{"compound": "B2CaPb2Se6", "space_group": "C2/m", "method": "GLLB-SC", "mean electron effective mass [electron masses]": 0.35}
{"compound": "CHP5O3", "space_group": "Cc", "method": "r²SCAN", "mean electron effective mass [electron masses]": 0.85}
{"compound": "AgBC4N4", "space_group": "P-43m", "system": "at 3 GPa", "method": "GGA-PBEsol", "mean electron effective mass [electron masses]": 2.95}
{"compound": "NbO6VZn", "space_group": "Cm", "system": "uniaxial strain ∥ [100]: +1%", "method": "LDA", "remark": "doubtful", "mean electron effective mass [electron masses]": 2.65}
{"compound": "AuCs2K3O2Te", "space_group": "P-4m2", "method": "GGA-PBEsol", "remark": "doubtful", "mean electron effective mass [electron masses]": 0.56}
{"compound": "AuCs5O2Te", "space_group": "P4/mmm", "method": "LDA", "remark": "doubtful", "mean electron effective mass [electron masses]": 0.92}
{"compound": "silver tricyanomethanide", "space_group": "Ima2", "system": "under 2 GPa", "method": "r2SCAN+D3(BJ)", "remark": "doubtful", "mean electron effective mass [electron masses]": 3.11}
{"compound": "Sb3ScSe4Te2", "space_group": "Cm", "system": "ε = -3% along [010], all other strain components zero", "method": "rev-vdW-DF2", "remark": "doubtful: the gap is so narrow that the bands may be inverted", "mean electron effective mass [electron masses]": 0.28}
{"compound": "C8H12N4", "space_group": "P-1", "method": "HSE06+D3", "mean electron effective mass [electron masses]": 3.04}
{"compound": "Cl8Hg2K2Pd", "space_group": "C2/m", "method": "r²SCAN", "remark": "doubtful", "mean electron effective mass [electron masses]": 1.76}
{"compound": "H3Se2", "space_group": "P1", "system": "under 2 GPa", "method": "HSE06+D3", "mean electron effective mass [electron masses]": 0.38}
{"compound": "rubidium lithium molybdate", "space_group": "P31c", "system": "under biaxial strain of +1% in the (0001) plane, other dimensions fixed", "method": "HSE", "remark": "doubtful", "mean electron effective mass [electron masses]": 4.01}
{"compound": "Cd3Mg3Se4Te2", "space_group": "P3m1", "method": "r²SCAN", "mean electron effective mass [electron masses]": 0.15}
{"compound": "Ca3SeTe2", "space_group": "P-3m1", "system": "fixed Ca3STe2 cell", "method": "r²SCAN", "mean electron effective mass [electron masses]": 0.36}
{"compound": "Hf2SSe5Sn", "space_group": "P3m1", "system": "(0001) plane strained biaxially by -1%", "method": "rev-vdW-DF2", "remark": "doubtful: the gap is so narrow that the bands may be inverted", "mean electron effective mass [electron masses]": 0.39}
{"compound": "C14H8N2Se3", "space_group": "Pca21", "system": "at 8 GPa", "method": "MS0", "mean electron effective mass [electron masses]": 1.79}